1. AlIn2NSb2 in I-4m2, (001) in-plane biaxial strain of -1%: MACE-MPA-0 (machine-learned potential) volume 25.9 Å³/atom
2. CuAl4 in C2/m, at 10 GPa: GGA-PBE volume 14.1 Å³/atom